First-principles data

K$_{2}$Li$_{2}$HfSe$_{4}$ in C2/m
functional: r²SCAN
first-neighbor distance r(Li–Se): 2.47 angstrom
first-neighbor distance r(Hf–Se): 2.69 angstrom
first-neighbor distance r(K–Se): 3.34 angstrom

C18H10BF2N3 in P-1
functional: r2SCAN+rVV10
first-neighbor distance r(C–H): 1.08 angstrom
first-neighbor distance r(C–N): 1.16 angstrom
distance between nearest carbon atoms: 1.37 angstrom
first-neighbor distance r(B–F): 1.39 angstrom

Rb$_{2}$Al$_{2}$O(PO$_{4}$)$_{2}$ in P-1
functional: r²SCAN
first-neighbor distance r(P–O): 1.49 angstrom
first-neighbor distance r(Al–O): 1.69 angstrom
first-neighbor distance r(Rb–O): 2.82 angstrom

CsRu$_{2}$O$_{8}$ in R-3m
functional: r²SCAN
first-neighbor distance r(Ru–O): 1.70 angstrom
first-neighbor distance r(Cs–O): 3.12 angstrom

Mg(CH$_{2}$N$_{5}$)$_{2}$·4H$_{2}$O in P-1
functional: r2SCAN+rVV10
first-neighbor distance r(O–H): 0.97 angstrom
first-neighbor distance r(N–H): 1.02 angstrom
distance between nearest nitrogen atoms: 1.30 angstrom
first-neighbor distance r(C–N): 1.33 angstrom
first-neighbor distance r(Mg–O): 2.05 angstrom

Y$_{2}$Ni$_{7}$P$_{4}$ in Pmn2$_{1}$
functional: r²SCAN
first-neighbor distance r(Ni–P): 2.13 angstrom
first-neighbor distance r(Y–P): 2.81 angstrom

YCuAgAl in F-43m
functional: r²SCAN
first-neighbor distance r(Cu–Al): 2.87 angstrom
first-neighbor distance r(Y–Ag): 2.87 angstrom
first-neighbor distance r(Y–Cu): 2.87 angstrom

Mg$_{5}$Zn$_{12}$Al$_{2}$ in C2/m
functional: r²SCAN
distance between nearest zinc atoms: 2.52 angstrom
first-neighbor distance r(Zn–Al): 2.62 angstrom
first-neighbor distance r(Mg–Zn): 2.78 angstrom

Cs3HBr2 in P-3m1
functional: r2SCAN+rVV10
first-neighbor distance r(Cs–H): 3.26 angstrom
first-neighbor distance r(Cs–Br): 3.58 angstrom

LaAgAs$_{2}$ in Fmm2
functional: r²SCAN
distance between nearest arsenic atoms: 2.50 angstrom
first-neighbor distance r(Ag–As): 2.76 angstrom
first-neighbor distance r(La–As): 3.09 angstrom

C$_{8}$H$_{12}$O$_{6}$P$_{2}$ in P2$_{1}$/c
functional: r2SCAN+rVV10
first-neighbor distance r(H–O): 1.01 angstrom
first-neighbor distance r(C–H): 1.08 angstrom
distance between nearest carbon atoms: 1.39 angstrom
first-neighbor distance r(P–O): 1.50 angstrom

Na$_{3}$Sc$_{2}$PaS$_{6}$ in C2/m
functional: r²SCAN
first-neighbor distance r(Sc–S): 2.64 angstrom
first-neighbor distance r(Pa–S): 2.73 angstrom
first-neighbor distance r(Na–S): 2.82 angstrom

SrAg$_{6}$Al$_{2}$ in P4/mmm
functional: r²SCAN
first-neighbor distance r(Ag–Al): 2.63 angstrom
distance between nearest silver atoms: 2.85 angstrom
first-neighbor distance r(Sr–Ag): 3.48 angstrom

Cs$_{3}$WH$_{8}$ in I-42m
functional: r²SCAN
first-neighbor distance r(W–H): 1.76 angstrom
first-neighbor distance r(Cs–H): 2.95 angstrom

Sr2SnS4 in P21/m
functional: r2SCAN+rVV10
first-neighbor distance r(Sn–S): 2.36 angstrom
first-neighbor distance r(Sr–S): 2.97 angstrom

Li4Y3PaTe8 in R-3m
functional: r2SCAN+rVV10
first-neighbor distance r(Li–Te): 3.00 angstrom
first-neighbor distance r(Y–Te): 3.08 angstrom
first-neighbor distance r(Pa–Te): 3.11 angstrom

CoNiGa$_{2}$ in Cmcm
functional: r²SCAN
first-neighbor distance r(Co–Ga): 2.49 angstrom
first-neighbor distance r(Ni–Ga): 2.49 angstrom

KGd(SO4)2 in P-1
functional: r²SCAN
first-neighbor distance r(S–O): 1.47 angstrom
first-neighbor distance r(Gd–O): 2.33 angstrom
first-neighbor distance r(K–O): 2.62 angstrom

Na$_{2}$NpO$_{3}$ in C2/m
functional: r²SCAN
first-neighbor distance r(Np–O): 2.25 angstrom
first-neighbor distance r(Na–O): 2.38 angstrom

Rb$_{2}$Sc$_{2}$PaS$_{6}$ in C2/m
functional: r2SCAN+rVV10
first-neighbor distance r(Sc–S): 2.61 angstrom
first-neighbor distance r(Pa–S): 2.72 angstrom
first-neighbor distance r(Rb–S): 3.27 angstrom

MgMn$_{3}$O$_{7}$ in R-3
functional: r2SCAN+U
first-neighbor distance r(Mn–O): 1.85 angstrom
first-neighbor distance r(Mg–O): 1.97 angstrom

Na$_{3}$SmTb$_{2}$S$_{6}$ in C2/m
functional: r²SCAN
first-neighbor distance r(Tb–S): 2.76 angstrom
first-neighbor distance r(Sm–S): 2.80 angstrom
first-neighbor distance r(Na–S): 2.90 angstrom

HfPdAs$_{2}$ in P4/nmm
functional: r²SCAN
first-neighbor distance r(Pd–As): 2.60 angstrom
distance between nearest arsenic atoms: 2.74 angstrom
first-neighbor distance r(Hf–As): 2.85 angstrom

KAcTe$_{2}$ in P6$_{3}$/mmc
functional: r2SCAN+rVV10
first-neighbor distance r(Ac–Te): 3.34 angstrom
first-neighbor distance r(K–Te): 3.58 angstrom

FePtO4 in I41md
functional: r2SCAN+U
first-neighbor distance r(Fe–O): 1.95 angstrom
first-neighbor distance r(Pt–O): 1.96 angstrom

YNbO$_{4}$ (yttrium niobate) in C2/m
functional: r²SCAN
first-neighbor distance r(Nb–O): 1.81 angstrom
first-neighbor distance r(Y–O): 2.17 angstrom

Hf$_{2}$Al$_{3}$Ge$_{3}$ in P-4m2
functional: r²SCAN
distance between nearest aluminum atoms: 2.72 angstrom
first-neighbor distance r(Al–Ge): 2.72 angstrom
first-neighbor distance r(Hf–Ge): 2.73 angstrom

Pt9In2Bi in P4/mmm
functional: r²SCAN
first-neighbor distance r(Pt–In): 2.81 angstrom
distance between nearest platinum atoms: 2.82 angstrom
first-neighbor distance r(Pt–Bi): 2.86 angstrom

La$_{2}$AuS$_{4}$ in P2$_{1}$/c
functional: r²SCAN
distance between nearest sulfur atoms: 2.09 angstrom
first-neighbor distance r(Au–S): 2.35 angstrom
first-neighbor distance r(La–S): 2.86 angstrom

Nb$_{6}$CP$_{2}$ in P2$_{1}$/c
functional: r²SCAN
first-neighbor distance r(Nb–C): 2.18 angstrom
first-neighbor distance r(Nb–P): 2.48 angstrom

Ag5PdBr8 in I-4
functional: r2SCAN+rVV10
first-neighbor distance r(Pd–Br): 2.48 angstrom
first-neighbor distance r(Ag–Br): 2.70 angstrom

Ca$_{6}$Si$_{3}$O$_{11}$(OH)$_{2}$ in P-1
functional: r²SCAN
first-neighbor distance r(H–O): 0.96 angstrom
first-neighbor distance r(Si–O): 1.60 angstrom
first-neighbor distance r(Ca–O): 2.27 angstrom